DFT results

Within r2SCAN+rVV10 with HSE06 band edges, LaOCl(001) on top of MgO(100) is found to have a VBO (film − the substrate) of -1.93 eV and a CBO (film − the substrate) of -3.02 eV.